First-principles data

crystal & symmetry & case & measured & theory & remark & result \\
\hline
B4AlP3As2 & Imm2, no. 44 & - & - & GFN1-xTB (tight binding) & - & lowest Γ-point phonon frequency excluding acoustic modes (imaginary reported as negative) 80.99 1/cm \\
Ag9Au & P4/m, no. 83 & - & - & EAM (force field) & - & lowest Γ-point phonon frequency excluding acoustic modes (imaginary reported as negative) 77.62 1/cm \\
Au3Sn & Fm-3m, no. 225 & - & - & LDA & - & lowest Γ-point phonon frequency excluding acoustic modes (imaginary reported as negative) 92.45 1/cm \\
Mn2CoMg & F-43m, no. 216 & - & - & PBEsol & not the ground state & lowest Γ-point phonon frequency excluding acoustic modes (imaginary reported as negative) 136.8 1/cm \\
Pd2In & C2/m, no. 12 & - & - & HSE06 & - & lowest Γ-point phonon frequency excluding acoustic modes (imaginary reported as negative) 85.71 1/cm \\
MnAgGa2 & P4/mmm, no. 123 & - & - & MACE-MPA-0 (machine-learned potential) & - & lowest Γ-point phonon frequency excluding acoustic modes (imaginary reported as negative) 36.06 1/cm \\
MgZn3Se4 & P-43m, no. 215 & - & - & r2SCAN & - & lowest Γ-point phonon frequency excluding acoustic modes (imaginary reported as negative) 73.72 1/cm \\
hcp Mg & P6_3/mmc, no. 194 & +2% biaxial strain in the (0001) plane & - & r2SCAN & doubtful: the k-mesh, or the interpolation on it, may be too coarse & lowest Γ-point phonon frequency excluding acoustic modes (imaginary reported as negative) 135.7 1/cm \\
SrReF6 & R-3 & - & - & SevenNet-l3i5 (machine-learned potential) & - & lowest Γ-point phonon frequency excluding acoustic modes (imaginary reported as negative) 40.63 1/cm \\
InSb3Al4N8 & R3m, no. 160 & - & - & PET-OMat-S (machine-learned potential) & - & lowest Γ-point phonon frequency excluding acoustic modes (imaginary reported as negative) -32.33 1/cm \\
HfRuFeGe & F-43m, no. 216 & - & - & PBEsol & - & lowest Γ-point phonon frequency excluding acoustic modes (imaginary reported as negative) 183.6 1/cm; R at 589 nm 51.99 %; imaginary refractive index (589 nm) 2.759; RI at 193 nm 1.658 \\
La2Si2O7 & P2_1, no. 4 & - & La2Si2O7 (phase not stated): refractive index = 1.762 (at 589 nm, greatest principal value) & r2SCAN & - & lowest Γ-point phonon frequency excluding acoustic modes (imaginary reported as negative) 38.71 1/cm; average electronic part of the relative permittivity 3.987; polarization-averaged long-wavelength refractive index 1.997 \\
Mg2Hg2S3Se & R-3m, no. 166 & - & - & PET-OMat-S (machine-learned potential) & - & lowest Γ-point phonon frequency excluding acoustic modes (imaginary reported as negative) -71.30 1/cm \\
PbAl2HfO6 & Amm2, no. 38 & - & - & SevenNet-l3i5 (machine-learned potential) & - & lowest Γ-point phonon frequency excluding acoustic modes (imaginary reported as negative) 72.07 1/cm \\
Al2O3 & Pbca, no. 61 & - & Al2O3 (phase not stated): electronic permittivity = 3.1, refractive index = 1.76 (mean index) & PBEsol & - & lowest Γ-point phonon frequency excluding acoustic modes (imaginary reported as negative) 134.5 1/cm; average electronic part of the relative permittivity 3.365; polarization-averaged long-wavelength refractive index 1.835 \\
AlPSiS & P3m1, no. 156 & - & - & PET-OMAD-S+D3(BJ) (machine-learned potential) & - & lowest Γ-point phonon frequency excluding acoustic modes (imaginary reported as negative) 73.29 1/cm \\
Sc2Se2Te & Immm, no. 71 & - & - & LDA & - & lowest Γ-point phonon frequency excluding acoustic modes (imaginary reported as negative) 49.91 1/cm \\
V3In & P4/mmm, no. 123 & - & - & MACE-MPA-0 (machine-learned potential) & - & lowest Γ-point phonon frequency excluding acoustic modes (imaginary reported as negative) 81.59 1/cm \\
CaIr2In7 & I4/mmm, no. 139 & - & - & PBEsol & - & lowest Γ-point phonon frequency excluding acoustic modes (imaginary reported as negative) 46.24 1/cm \\
Mg4Pt3Hg & P4/mmm, no. 123 & - & - & PET-OMat-S (machine-learned potential) & - & lowest Γ-point phonon frequency excluding acoustic modes (imaginary reported as negative) 63.60 1/cm \\
Pd5Pt & P-62m & - & - & EAM (force field) & - & lowest Γ-point phonon frequency excluding acoustic modes (imaginary reported as negative) 80.30 1/cm \\
Au6NiBi & P4/mmm, no. 123 & - & - & PET-OMat-S (machine-learned potential) & - & lowest Γ-point phonon frequency excluding acoustic modes (imaginary reported as negative) 13.85 1/cm \\
Ag4Sn & C2/m, no. 12 & - & - & PBEsol & - & lowest Γ-point phonon frequency excluding acoustic modes (imaginary reported as negative) 80.22 1/cm \\
C5H4Cl2OS2 & C2/c, no. 15 & - & - & SevenNet-0+D3(BJ) (machine-learned potential) & - & lowest Γ-point phonon frequency excluding acoustic modes (imaginary reported as negative) 43.18 1/cm \\
C12H12N2Te2 & P-1, no. 2 & at 4 GPa & - & rVV10 & - & lowest Γ-point phonon frequency excluding acoustic modes (imaginary reported as negative) 53.69 1/cm \\
Ag3BiSe4 & I-42m, no. 121 & - & - & PET-OMat-S (machine-learned potential) & - & lowest Γ-point phonon frequency excluding acoustic modes (imaginary reported as negative) 34.91 1/cm \\
TaW2AlC2 & P6_3/mmc, no. 194 & - & - & PET-OMat-S (machine-learned potential) & - & lowest Γ-point phonon frequency excluding acoustic modes (imaginary reported as negative) 40.73 1/cm \\
Cu4CdSn & C2/m, no. 12 & - & - & PET-MAD-S 1.6 (machine-learned potential) & - & lowest Γ-point phonon frequency excluding acoustic modes (imaginary reported as negative) 51.71 1/cm \\
LiIn5S4Se4 & P-42m, no. 111 & - & - & SevenNet-0 (machine-learned potential) & - & lowest Γ-point phonon frequency excluding acoustic modes (imaginary reported as negative) 36.53 1/cm \\
RuRh2Al3 & P-3m1 & - & - & PBEsol & - & lowest Γ-point phonon frequency excluding acoustic modes (imaginary reported as negative) 186.8 1/cm \\
TiPd4Ge3 & I4/mmm, no. 139 & - & - & HSE06 & - & lowest Γ-point phonon frequency excluding acoustic modes (imaginary reported as negative) -31.26 1/cm \\
TiTa4Cr5 & P4/mmm, no. 123 & - & - & PET-OMat-S (machine-learned potential) & - & lowest Γ-point phonon frequency excluding acoustic modes (imaginary reported as negative) 40.52 1/cm \\